[r2SCAN] cubic PdRh5Se8 (F-43m): nearest neighbours (Rh–Se) = 2.40 Å, nearest neighbours (Pd–Se) = 2.44 Å
[r2SCAN] orthorhombic RhPdPt14 (Amm2): nearest neighbours (Pt–Pt) = 2.75 Å, nearest neighbours (Rh–Pd) = 2.76 Å, nearest neighbours (Rh–Pt) = 2.76 Å
[r2SCAN] hexagonal Sc2Fe3Sn (P6_3/mmc): nearest neighbours (Fe–Fe) = 2.40 Å, nearest neighbours (Fe–Sn) = 2.67 Å, nearest neighbours (Sc–Fe) = 3.02 Å
[r2SCAN] orthorhombic Hf4Zr4In3 (Immm): nearest neighbours (Hf–Hf) = 3.02 Å, nearest neighbours (Hf–In) = 3.09 Å, nearest neighbours (Zr–In) = 3.12 Å